SnCa3F2 (Cmcm) was studied in HSE06, where its first-shell Sn bond distance (max.) equals 3.493 Å. TiSn2Te2Se4 (C2/m) ((001) plane strained biaxially by -2%) was studied in r²SCAN+rVV10, where its first-shell Sn bond distance (max.) equals 2.890 Å and its lattice strain perpendicular to the (001) planes equals 3.555 %. Sn3MgPbSe2Te3 (Amm2) ((001) plane strained biaxially by -0.5%) was studied in r²SCAN, where its first-shell Sn bond distance (max.) equals 3.564 Å and its lattice strain perpendicular to the (001) planes equals 0.088 %. Within r²SCAN, Sn2CuTe3 (Immm) (+2.4% strain applied along the [100] axis) is found to have a first-shell Sn bond distance (max.) of 3.136 Å and a mean ε_trans of -0.782 %. Within r²SCAN+rVV10, Sn2HfS5Se (Cm) (under 1.5 GPa pressure) is found to have a first-shell Sn bond distance (max.) of 2.664 Å and a relative volume change of -4.448 %. Ga4SnSb2Te (Fmm2) was studied in r²SCAN, where its first-shell Sn bond distance (max.) equals 2.608 Å. TiSnS2Se2 (Cm) (-1.6% uniaxial strain along [010]) was studied in r²SCAN+D3(BJ), where its first-shell Sn bond distance (max.) equals 2.701 Å and its mean ε_trans equals 0.472 %. Within r²SCAN, SnGe5Se12 (C2) (-1% strain applied along the [100] axis) is found to have a first-shell Sn bond distance (max.) of 2.563 Å. Within rev-vdW-DF2, PtSn2VS8 (P2/m) (-3.6% strain applied along the [100] axis) is found to have a first-shell Sn bond distance (max.) of 2.563 Å and a mean ε_trans of 1.351 %. Si5Ge3Sn2 (Cm) (-1.5% uniaxial strain along [001]) was studied in r²SCAN, where its first-shell Sn bond distance (max.) equals 2.635 Å and its mean ε_trans equals 0.263 %. Within r²SCAN, Sn2Li2La3 (Immm) ((001) plane strained biaxially by +2.4%) is found to have a first-shell Sn bond distance (max.) of 2.762 Å and a lattice strain perpendicular to the (001) planes of -1.856 %. Within r²SCAN, ordered Si0.5Sn0.5 (Cm) ((001) plane strained biaxially by -1%) is found to have a first-shell Sn bond distance (max.) of 2.817 Å and a lattice strain perpendicular to the (001) planes of 0.620 %.